Relaxed structures from a DFT study of the reaction AlCl3* → AlCl2* + Cl* on Al-terminated RuAl(100) precovered with 13.0 F per nm²

They can include metastable forms and reference structures, such as a clean host or a free molecule. Learned potentials proposed many of the starting structures, and made any amorphous part.

A slab (Al48F14Ru36), relaxed in rev-vdW-DF2 with the first 48 atoms held:
98
Lattice="10.7907 0 0 -4.1503 9.9606 0 0 0 27.5" pbc="T T F"
Al 0 0 6
Al 4.15 0.83 6
Al 8.3 1.66 6
Al 1.66 2.49 6
Al 5.81 3.32 6
Al -0.83 4.15 6
Al 3.32 4.98 6
Al 7.471 5.81 6
Al 0.83 6.64 6
Al 4.98 7.471 6
Al -1.66 8.3 6
Al 2.49 9.131 6
Ru 2.075 0.415 7.496
Ru 6.225 1.245 7.496
Ru -0.415 2.075 7.496
Ru 3.735 2.905 7.496
Ru 7.886 3.735 7.496
Ru 1.245 4.565 7.496
Ru 5.395 5.395 7.496
Ru -1.245 6.225 7.496
Ru 2.905 7.056 7.496
Ru 7.055 7.886 7.496
Ru 0.415 8.716 7.496
Ru 4.565 9.546 7.496
Al 0 0 8.993
Al 4.15 0.83 8.993
Al 8.3 1.66 8.993
Al 1.66 2.49 8.993
Al 5.81 3.32 8.993
Al -0.83 4.15 8.993
Al 3.32 4.98 8.993
Al 7.471 5.81 8.993
Al 0.83 6.64 8.993
Al 4.98 7.471 8.993
Al -1.66 8.3 8.993
Al 2.49 9.131 8.993
Ru 2.075 0.415 10.489
Ru 6.225 1.245 10.489
Ru -0.415 2.075 10.489
Ru 3.735 2.905 10.489
Ru 7.886 3.735 10.489
Ru 1.245 4.565 10.489
Ru 5.395 5.395 10.489
Ru -1.245 6.225 10.489
Ru 2.905 7.056 10.489
Ru 7.055 7.886 10.489
Ru 0.415 8.716 10.489
Ru 4.565 9.546 10.489
Al 4.115 0.89 11.912
Al 7.45 5.756 11.942
Al 2.532 9.099 11.907
Al 8.255 1.599 11.993
Al 1.637 2.541 12.031
Al 5.825 3.241 12.012
Al -0.818 4.184 11.976
Al 3.296 4.972 11.968
Al 0.795 6.701 12.01
Al 5.022 7.442 11.996
Al -1.599 8.365 11.961
Al -4.143 9.954 12.015
Ru 7.21 7.832 13.446
Ru 2.105 0.47 13.503
Ru 6.147 1.034 13.536
Ru -0.507 2.087 13.472
Ru 3.772 2.897 13.522
Ru 7.923 3.668 13.46
Ru 5.42 5.319 13.456
Ru -1.385 6.294 13.469
Ru 2.909 7.088 13.454
Ru 0.506 8.95 13.507
Ru 4.564 9.482 13.509
Ru 1.168 4.681 13.55
Al 3.306 4.993 14.71
Al 5.185 7.363 14.946
Al 1.462 2.653 15.023
Al -0.873 4.18 15.041
Al 0.698 6.819 14.957
Al -4.114 9.948 14.98
Al 6.023 3.034 15.218
Al 8.293 1.197 15.324
Al 7.333 5.517 15.258
Al -1.535 8.652 15.29
Al 3.828 1.236 15.437
Al 2.795 8.631 15.439
F 6.582 6.874 16.191
F -0.828 7.242 16.159
F 9.778 0.728 16.342
F 7.622 2.501 16.293
F 0.183 3.381 16.302
F 6.165 4.464 16.313
F -2.02 4.966 16.28
F -3.008 9.167 16.286
F 2.437 2.072 16.427
F 1.628 7.582 16.384
F 4.186 7.759 16.396
F -0.483 9.733 16.442
F 7.165 0.081 16.463
F 5.046 2.086 16.47
